First-principles data

DFT-PBEsol run on a 2-atom Pd cluster on bare monoclinic HfO2(-111), lowest form found, unreacted with the surface (remark: the same calculation in r2SCAN+rVV10 missed its lab check) finished: binding energy per atom relative to isolated adatoms (positive = bound) = 0.14 eV, adatom detachment energy (one atom, final state an isolated adatom) = 0.27 eV, E_f/atom, referenced to the bulk metal = 2.00 eV, cohesive energy per atom of the adsorbed cluster, including its bonding to the surface, vs. free atoms (positive = bound) = 2.44 eV
DFT-r2SCAN run on GaAs (F-43m), perfect screw dislocation, Burgers vector 1/2⟨110⟩, line along ⟨110⟩, core structure: glide set, reconstructed with a double period, dipole array with cores 20 Å apart (remark: not checked against measurements) finished: Kb²/4π = 0.358 eV/Å, volume change per unit length of dislocation = 2.9 Å³/Å
DFT-r2SCAN run on amorphous InGaZnO4 of low density (4.75 g/cm³), In atom (bonded to 5 O; 3.77 Å from the defect) at an O vacancy (charge 0; the missing O was bonded to 2 In and 1 Ga; nearest metals In at 1.7 Å, Ga at 1.7 Å, In at 1.8 Å, Zn at 3.4 Å and In at 3.8 Å) (remark: such values missed their lab check, which had only other elements; a learned potential made the glass) finished: ¹¹⁵In C_Q = -43 MHz, EFG asymmetry parameter η = 0.45
r²SCAN+rVV10 run on a free-standing (101) film of 8 cation layers cut from polar orthorhombic (Pca21) Hf0.5Zr0.5O2, polar axis c, Hf and Zr in alternate planes, in-plane lattice relaxed, with areas as cut, with 1 × (OH⁻ added on the positive face and H⁺ added on the negative face) per 37 Å² cell (remark: not checked against measurements) finished: ⟨M–O⟩ bond length of 2-coordinated O at the positive polar (P⁺) termination = 2.01 Å, average Bader charge of 2-fold coordinated O on the positive polar surface = -1.27 e, ⟨M–O⟩ bond length of 3-coordinated O at the positive polar (P⁺) termination = 2.17 Å, average Bader charge of 3-fold coordinated O on the positive polar surface = -1.33 e, average M–OH distance for OH bridging 2 metal centers on the P+ side = 2.19 Å, average Bader charge of OH coordinated to 2 cations on the positively polarized surface = -0.69 e
B2GP-PLYP-D3(BJ)//ωB97X-D3(BJ) run on gas-phase dissociative ionization e⁻ + SnCl2(thf) → SnCl2 + THF⁺ + 2 e⁻, thf: tetrahydrofuran (remark: not checked against measurements) finished: minimum energy thermochemically required for the reaction at 0 K = 10.25 eV
r²SCAN+rVV10 run on clean Si(001)-2×1, band of the antisymmetric Ge-H stretch of GeH3 bonded to Ge (2 modes per cell) at the reacting site after the step GeH4(g) → GeH3* + H* (at neighbouring atoms of two dimers in one row (bare Ge and bare Ge)), 2.4 nm² cell (remark: the product may have lower forms) finished: mean length of the bonds involved in the stretch = 1.527 Å, bond-parallel Cartesian force constant k_∥ between the two bonded atoms = 16.0 eV/Å²
RPBE + transition-state theory with a kT/h prefactor run on a regular Ge-Ge bond near the interface of GeO2 on Ge(001), 1.1 Å into the Ge from interface 1, total charge 0, reaction: Ge-Ge + H2 → Ge-H + H-Ge (remark: one path at one site in one model; not checked against measurements) finished: log10(k_reverse [s⁻¹]) at 125 °C, incl. ZPE = -3.4, log10(k_reverse [s⁻¹]) at 400 °C, incl. ZPE = 3.5
DFT (LDA) run on polar Pca2₁ phase of ZrO₂ with 6.25 cat.% Sr and compensating vacancies on 3.12% of O sites, the Sr filling adjacent cation planes perpendicular to b in turn, Zr₃₀Sr₂O₆₂ cell at zero stress, most favorable ferroelectric switching path found without constraints in 32 formula units (remark: not checked against measurements) finished: polarization reversal barrier = 49.6 meV per formula unit
PBE0-D3(BJ)/SMD//B3LYP-D4 run on the aqueous cleavage of the Si-O bond of Si(OSiH3)2Cl-OSiH3 (a cluster model of SiO2) by F⁻, 3 further explicit waters, etchant at 1 mol/L, associative path (remark: this method missed its lab check) finished: free energy of the pre-reaction complex with respect to the isolated reactants at 25 °C = 37.7 kJ mol⁻¹, free energy of the Si–F bond-forming transition state TS1 relative to the isolated reactants at 25 °C = 45.9 kJ mol⁻¹, ΔG(separated reactants → intermediate adduct) at 25 °C = 9.9 kJ mol⁻¹, G_rel(TS2) at 25 °C (Si–O bond rupture, isolated reactants = 0) = 93.3 kJ mol⁻¹, free energy of the product complex with respect to the isolated reactants at 25 °C = 20.1 kJ mol⁻¹
harmonic transition-state theory on rev-vdW-DF2 run on dissociation of adsorbed SiI₂CH₃ into adsorbed CH₃ and SiI₂ on the Si-terminated (112) surface of tetragonal MoSi₂ (remark: this method missed its lab check on barriers; a pose with a barely broken bond is lower; only an estimate, as no saddle converged) finished: base-10 logarithm of the per-site reverse rate constant in s⁻¹ at 300 °C and unit coverages = 1.9
rev-vdW-DF2 run on C4* (star) → CCC* + C* on TaSi₂(101̄2) (Si-terminated), star-C4: three bare carbon atoms around a fourth (remark: not checked against measurements; the surface itself rearranges) finished: reaction energy relative to isolated adsorbed species, without coadsorbate interactions = 0.28 eV
RPBE//r²SCAN+rVV10 run on monolayer MoS2, after replacing 11.5 S per nm² by 2 O each, removal of one surface atom as MoO3(g), 1.40 nm² cell (remark: not checked against measurements; a rebuilt layer, which a real surface needn't reach; an upper bound) finished: ΔE_removal at the most favorable site found, with any ligands drawn from the surface = 3.77 eV